Calculated properties

[PET-OMat-S (machine-learned potential)] In2Al2P3Sb in R3m, +1% biaxial strain in the (11-20) plane: energy relative to the unstrained cell = 1.832 meV/atom, mean in-plane stress, positive in tension = 1.154 GPa
[WC] zinc-blende AlP in #216, (110) plane strained biaxially by -1%: energy relative to the unstrained cell = 2.252 meV/atom, mean in-plane stress, positive in tension = -1.767 GPa
[vdW-DF-C09] BaSi2 in #212, (001) plane strained biaxially by +2.4%: energy relative to the unstrained cell = 8.097 meV/atom, mean in-plane stress, positive in tension = 2.100 GPa
[r2SCAN+D3(BJ)-ATM] BeO2 in #205, +2% (001) biaxial strain, out-of-plane dimension fixed: energy relative to the unstrained cell = 7.702 meV/atom, mean in-plane stress, positive in tension = 8.991 GPa
[rVV10] TeP2O6F2 in #147, (0001) plane strained biaxially by +1%: energy relative to the unstrained cell = 0.419 meV/atom, mean in-plane stress, positive in tension = 0.457 GPa
[r2SCAN] FrCsPb2F6 in Fm-3m, -2.4% biaxial strain in the (111) plane, other dimensions held: energy relative to the unstrained cell = 8.635 meV/atom, mean in-plane stress, positive in tension = -2.679 GPa
[LDA] rutile GeO2 in #136, under +1.5% shear between [001] and [100]: energy relative to the unstrained cell = 1.007 meV/atom, shear stress = 2.324 GPa
[HSE06] BaPt2As in #122, -3% uniaxial deformation along [110], cell otherwise fixed (remark: doubtful): energy relative to the unstrained cell = 6.355 meV/atom
[PBEsol] ordered RbIBr0.5Cl0.5 in #8, under +3.38% shear between [001] and [010]: energy relative to the unstrained cell = 1.277 meV/atom, shear stress = 0.289 GPa
[vdW-DF-cx] Rb2BiSbO4 in #5, ε_[100] = +3%, uniaxial (remark: doubtful: it relaxed to a cell whose proportions differ from the given one's by over 8%): energy relative to the unstrained cell = 2.450 meV/atom, uniaxial stress, positive in tension = 1.254 GPa
[MS-PBEl] ZnAl2O4 spinel in Fd-3m, -2% biaxial strain in the (110) plane: energy relative to the unstrained cell = 10.47 meV/atom, mean in-plane stress, positive in tension = -8.305 GPa
[MACE-MPA-0 (machine-learned potential)] Ga2SeTe2 in #9, (010) plane strained biaxially by -1.5%: energy relative to the unstrained cell = 2.280 meV/atom, mean in-plane stress, positive in tension = -0.810 GPa
[r2SCAN] ordered Ge0.8Sn0.2S0.2Se0.8 in #160, ε_[1-100] = +1.5%, uniaxial: energy relative to the unstrained cell = 0.868 meV/atom, uniaxial stress, positive in tension = 0.764 GPa
[PBEsol] Ga3AlN4 in P-43m, +1.6% biaxial strain in the (001) plane: energy relative to the unstrained cell = 4.365 meV/atom, mean in-plane stress, positive in tension = 3.943 GPa
[r2SCAN] BaIn2TeSe3 in C2, -1% biaxial strain in the (100) plane: energy relative to the unstrained cell = 0.984 meV/atom, mean in-plane stress, positive in tension = -0.473 GPa
[LDA] ordered chalcopyrite ZnSnP2, ε_[001] = +1.6%, uniaxial: energy relative to the unstrained cell = 1.431 meV/atom, uniaxial stress, positive in tension = 1.348 GPa
[LDA] Ga3BP4 in #115, (001) plane strained biaxially by +0.75%: energy relative to the unstrained cell = 1.014 meV/atom, mean in-plane stress, positive in tension = 1.282 GPa
[SevenNet-0 (machine-learned potential)] fcc Al, under +1.12% shear between [001] and [110]: energy relative to the unstrained cell = 0.155 meV/atom, shear stress = 0.269 GPa
[Stillinger-Weber (force field)] ordered Cd0.5Zn0.5S in #156, (0001) plane strained biaxially by +1%: energy relative to the unstrained cell = 2.132 meV/atom, mean in-plane stress, positive in tension = 1.517 GPa
[PBEsol] CdAlSbSe in R3m, -3.6% biaxial strain in the (0001) plane, other dimensions held: energy relative to the unstrained cell = 31.64 meV/atom, mean in-plane stress, positive in tension = -5.170 GPa
[SG4] Cu2SiS3 in #36, ε_[100] = -1%, uniaxial: energy relative to the unstrained cell = 0.570 meV/atom, uniaxial stress, positive in tension = -0.976 GPa
[r2SCAN] C54 RuAl2, (100) plane strained biaxially by -0.5%: energy relative to the unstrained cell = 0.902 meV/atom, mean in-plane stress, positive in tension = -2.122 GPa
[PBEsol] MgSe in P42/mnm, +1.6% biaxial strain in the (100) plane: energy relative to the unstrained cell = 0.587 meV/atom, mean in-plane stress, positive in tension = 0.275 GPa
[rVV10] ordered In0.125Ga0.875Se0.75S0.25 in #156, ε_[11-20] = -2%, uniaxial: energy relative to the unstrained cell = 2.531 meV/atom, uniaxial stress, positive in tension = -1.633 GPa